Formula; Case; Functional; Remark; O K-edge XANES peak height (absolute cross section, peak 1 of 4) [Mb]; O K-edge absorption cross section at the 2nd of 4 peaks [Mb]; Peak absorption cross section σ_peak at the oxygen K edge (3rd peak out of 4) [Mb]; Absolute height of the 4th of 4 oxygen K-edge XAS peaks [Mb]
amorphous InGaZnO4; O atom (neighbours Ga at 1.93 Å (which has 4 O), Zn at 1.95 Å (5 O), Ga at 1.97 Å (5 O)), defect-free, quenched sample 4, 1 eV broadening, energy scale calibrated to ZnO's measured peak; r2SCAN with half a core hole; "not checked against measurements; a learned potential made the glass"; 1.27; 0.76; 0.85; 0.59